First-principles data

TaRu2IrO8 [Imm2] (at 10 GPa) was studied in GGA-PBEsol, where its density of states within about 0.4 eV of the Fermi energy equals 0.463 states/eV per atom.
ScInAl2O6 [R3] (-3% biaxial strain in the (0001) plane, other dimensions held) was studied in GGA-PBEsol, where its strain energy Es equals 33.89 meV/atom and its mean in-plane stress σ∥ (positive = tensile) equals -18.80 GPa.
Within GGA-PBEsol, Ru4IrCu3Al6 [Amm2] (applied [001]–[010] shear of +4.5%) is found to have a density of states within about 0.4 eV of the Fermi energy of 0.502 states/eV per atom, a strain energy Es of 4.605 meV/atom and a tangential stress of 2.438 GPa.
Within GGA-PBE, tetragonal rutile VO2 is found to have a net spin moment of 0.33 Bohr magnetons per atom.
Within r²SCAN, cubic Cs2AgSbBr6 is found to have a hole effective mass mh* harmonically averaged over directions of 0.358 m_0.
Within r2SCAN+D3(BJ), SnF4 [I4/mmm] (-0.8% biaxial strain in the (001) plane) is found to have a strain energy Es of 2.306 meV/atom and a mean in-plane stress σ∥ (positive = tensile) of -2.725 GPa.
HfGe3O8 [Cmmm] was studied in HSE06@PBE, where its calculated band gap Eg equals 3.75 eV.
Within GGA-PBE, Cd2MgSe3 [P3m1] (under uniaxial strain of +3% in the [1-100] direction) is found to have a V/N of 28.8 Å^3/atom.
Within PET-OMAD-S (machine-learned potential), PbSe [Fm-3m] (in the BaSe lattice) is found to have an isotropic shear modulus μ (Hill approximation) of 14.80 GPa, an isotropic Young's modulus in the Voigt–Reuss–Hill (VRH) scheme of 33.83 GPa, an elastic stiffness constant C11 of 39.02 GPa, an elastic stiffness constant C12 of 4.16 GPa, an elastic stiffness constant C44 of 13.27 GPa and a polycrystalline Poisson's ratio ν (Hill average) of 0.143. Experimentally, unstrained PbSe (clausthalite, Fm-3m) has a Young's modulus of 66.9 GPa. Experimentally, unstrained PbSe (rock salt, Fm-3m) has a shear modulus of 25.3 GPa (ultrasonic sound velocity) and a Poisson's ratio of 0.29 (ultrasonic sound velocity).
Mn2NBr [R-3m] was studied in r²SCAN (remark: not the ground state; doubtful), where its formation energy from the elements equals -0.48 eV atom⁻¹.
Within GGA-PBE, a two-dimensional structure of ordered Sn0.5Ge0.5Se2 is found to have a calculated minimum direct energy gap of 0.423 eV.
Within GGA-PBEsol, SnZnSeTe [Pm] is found to have a density ρ of 5.792 g/cm3, a nearest-neighbor distance averaged over all atoms of 2.557 Å, a unit-cell edge length a of 4.257 Å, a lattice parameter b of 4.192 Å, a unit-cell edge length c of 6.337 Å and a ∠(a, c) of the conventional cell of 98.00 °.
Within GGA-PBE, ordered HgS0.5Te0.5 [P4/mmm] (in the Eu2STe lattice) is found to have a density of states within about 0.2 eV of the Fermi energy of 0.657 states/eV per atom and a mean magnitude of the group velocity on the Fermi surface of 4.887 10⁵ m/s.
Within GGA-PBEsol, PtPd2NiGe2 [P-4m2] is found to have a V/N of 14.5 Å^3/atom.
Within GGA-PBEsol, a sheet of BiSbTe3 is found to have a unit-cell edge length a of 4.281 Å, a nearest-neighbor distance averaged over all atoms of 3.033 Å, an out-of-plane distance between the outermost atoms of 7.424 Å, a shortest bond length from Bi to its first coordination sphere of 3.032 Å and a largest Bi–ligand distance in the first coordination shell of 3.219 Å.
EuPdSi3 [Cmmm] was studied in PBE+U, where its calculated E_CBM − E_VBM over the mesh k-points only (may exceed the true Eg, taken as 0 if below 0.1 eV) equals 0.00 eV.